Calculated properties

Q: What does DFT-PBEsol give for SnAlZn2Ba (space group I4mm)?
A: The lowest optical phonon at the zone centre (negative if imaginary) is 41.60 cm⁻¹.